DFT results

formula & space group & theory & result \\
\hline
Ni₃Pt & C2/m & r2SCAN & imaginary dielectric function ε_2 (interband only) at 3 eV 12; imaginary dielectric function ε_2 (interband only) at 5 eV 5.3 \\
Rb2MoO2F4 & Ama2 & r2SCAN & effective electron mass in the a direction 10 mₑ; electron m* (∥ c) 18 mₑ \\
CaAgAu₂Ga & I4̄m2 & r2SCAN & CIELAB lightness 88; a* value -2; yellowness (b*) 8; metric chroma C*_ab 8 \\
Bi2MgO5 & Pbca & r2SCAN & computed smallest direct gap including spin–orbit coupling (SOC) 1.02 eV \\
Rb₂Sb₂Te₃S & P1 & r2SCAN+rVV10 & occupied Te 5s band centre relative to the VBM -10.20 eV; Te 5p PDOS per atom integrated over occupied states 4.6; occupied Te 5p band centre relative to the VBM -1.54 eV; S 3p PDOS per atom integrated over occupied states 4.8; occupied S 3p band centre relative to the VBM -2.17 eV \\
SrPt₃Si₂ & P6₃/mmc & r2SCAN & Fermi-level DOS projected onto Sr 4d orbitals (per eV per Sr atom) 0.42; Fermi-level DOS projected onto Pt 5d orbitals (per eV per Pt atom) 0.26; Fermi-level DOS projected onto Si 3p orbitals (per eV per Si atom) 0.36 \\
La₂PuS₅ & Pnma & r2SCAN & computed band gap 0.24 eV \\
La₂SbS & R3̄m & r2SCAN+rVV10 & average volume per atom 29.8 Å³/atom \\
Ba₂CaGa & P4/mmm & r2SCAN & mean Bader basin volume V_Bader of Ba 36.0 Å³; mean Bader basin volume V_Bader of Ca 58.9 Å³; mean Bader basin volume V_Bader of Ga 43.8 Å³ \\
K₃Mo₂Br₉ & P6₃/m & r2SCAN+U+rVV10 & heat of formation -1.36 eV/atom \\
chalcopyrite TlCuS₂ & I4̄2d & r2SCAN & incompressibility 64 GPa \\
Ba₃Cu₂O₄F₂ & I4/mmm & r2SCAN & average volume per atom 15.6 Å³/atom \\
CsIrP4O12 & P21 & r2SCAN & P–O nearest-neighbor distance 1.46 Å; Ir–O nearest-neighbor distance 2.03 Å; Cs–O nearest-neighbor distance 2.96 Å \\
double perovskite Sr₂YBiO₆ & - & r2SCAN & Pugh ratio (K/G) 1.90; longitudinal wave speed c_L 5.90 km s⁻¹; shear sound velocity 3.28 km s⁻¹; Debye-averaged speed of sound 3.65 km s⁻¹; Θ_D 443 K; theoretical minimum κ_L 1.1 W m-1 K-1 \\
C₇H₈N₂O₂ & P1̄ & r2SCAN+rVV10 & rate of change of the band gap with pressure -140 meV/GPa; computed V(dE_g/dV) 1.54 eV; computed a_V (lowest direct gap) 0.36 eV; inverse volume compressibility 11.0 GPa \\
Pt₂SnSi & Pmmn & r2SCAN & mean net atomic charge of Pt from Bader analysis -1.02 e; mean net atomic charge of Sn from Bader analysis 0.84 e; mean net atomic charge of Si from Bader analysis 1.19 e \\